Simulation summary

Crystal & Space group & System & Theory & Remark & Formation energy [eV] \\
\hline
CsRbMgSn & Amm2, #38 & neutral Va(Mg) center, 32 atoms per supercell, pure elements as reference & r2SCAN & - & 1.5 \\
La₂FeZnO₆ & R-3, #148 & neutral Va(O) center, 40 atoms per supercell, pure elements as reference & PBEsol & doubtful & 3.7 \\
TaPdNiTe₃ & - & neutral Pd(Ni) center in a sheet, 36 atoms per supercell, pure elements as reference & AM05 & doubtful: it includes the strain energy of another functional's geometry & 0.1 \\
YRh₂Pt & C2/m, #12 & neutral Va(Y) center (20-fold site), 36 atoms per supercell, pure elements as reference & MACE-MPA-0 (machine-learned potential) & - & 5.1 \\
In₆Ga₂TeSe₇ & - & neutral Ga(Se) center (site 4 of 7) in a sheet, 32 atoms per supercell, pure elements as reference & r2SCAN & - & 3.3 \\
Nb2WTiC4 & R3m & neutral C vacancy (next to 6 Nb), 32-atom cell, from the pure elements & PBEsol & - & 0.4 \\
Al₈P₃As₄Sb & Pm, #6 & neutral Va(P) center (site 2 of 3), 64 atoms per supercell, pure elements as reference & SCAN & doubtful: it includes the strain energy of another functional's geometry & 4.2 \\
GaAlBN₃ & Cc, #9 & neutral Va(Al) center, 36 atoms per supercell, pure elements as reference & PBEsol+D3 & doubtful: it includes the strain energy of another functional's geometry & 8.4 \\